MoPt2V in No. 123 by r²SCAN -> DOS at the Fermi level 0.68 per eV per atom
filled skutterudite Os4P12Pr by r²SCAN -> DOS at the Fermi level 0.28 per eV per atom
Al2Co3Fe in No. 123 by r²SCAN -> DOS at the Fermi level 0.22 per eV per atom
Au6CuZn2 in No. 12 by r²SCAN -> DOS at the Fermi level 0.24 per eV per atom
CoGa5Rh6 in No. 71 by r²SCAN -> DOS at the Fermi level 0.18 per eV per atom
BiSb2Y3 in No. 164 by r2SCAN+rVV10 -> DOS at the Fermi level 0.11 per eV per atom
Cr2O7Zr in No. 58 by r2SCAN+U -> DOS at the Fermi level 0.11 per eV per atom
Fe4Ni15V in No. 123 by r²SCAN -> DOS at the Fermi level 0.60 per eV per atom
Au2Sb in No. 63 by r²SCAN -> DOS at the Fermi level 0.39 per eV per atom
As3Ir4SbSr2 in No. 115 by r²SCAN -> DOS at the Fermi level 0.42 per eV per atom
CoLa5Sb2 in No. 55 by r2SCAN+rVV10 -> DOS at the Fermi level 0.73 per eV per atom
AmMnOTe2 in No. 12 by r²SCAN -> DOS at the Fermi level 0.71 per eV per atom
LaIr2In7 in I4/mmm by r²SCAN -> DOS at the Fermi level 0.52 per eV per atom
Au8CaZn4 in No. 139 by r²SCAN -> DOS at the Fermi level 0.27 per eV per atom
Ba3O9Rh2Zr in No. 194 by r²SCAN -> DOS at the Fermi level 0.26 per eV per atom
O4PdRh in No. 14 by r²SCAN -> DOS at the Fermi level 0.13 per eV per atom
Pd9WZn2 in No. 123 by r²SCAN -> DOS at the Fermi level 0.58 per eV per atom
RhSbY2 in No. 38 by r²SCAN -> DOS at the Fermi level 0.30 per eV per atom
Sc2MnSnC in P4/mmm by r²SCAN -> DOS at the Fermi level 0.18 per eV per atom
Ta3RuRh2 in Imma by r²SCAN -> DOS at the Fermi level 0.84 per eV per atom
Bi4Mg4Ni5 in No. 160 by r²SCAN -> DOS at the Fermi level 0.46 per eV per atom
FeHfMnNb in No. 99 by r²SCAN -> DOS at the Fermi level 0.27 per eV per atom
PdPt2Y2 in No. 127 by r²SCAN -> DOS at the Fermi level 0.42 per eV per atom
InRu2Sc in No. 123 by r²SCAN -> DOS at the Fermi level 0.84 per eV per atom